Computed values

1. reaction tmeda* → CH3N(CH3)CH2CHN(CH3)CH3* + H* on Co(0001), tmeda: tetramethylethylenediamine: r²SCAN+rVV10//rev-vdW-DF2 (remark: not checked against measurements) reaction energy relative to isolated adsorbed species, without coadsorbate interactions -0.28 eV
2. hydrogenated amorphous silicon (a-Si:H) containing 10% hydrogen (H₁₂Si₁₀₈ supercell), reaction Si-H + HF → Si-F + H2 of one molecule with one Si-H bond, search over bonds of this kind, lowest result: rev-vdW-DF2 on r²SCAN+rVV10 geometries (remark: the same calculation in r2SCAN+rVV10 missed its lab check on reaction energies; a learned potential made the glass; some cells of the glass have a lower form) ΔE_rxn (vs. free molecule + empty glass, by-product removed to the gas phase, negative = favourable) -1.10 eV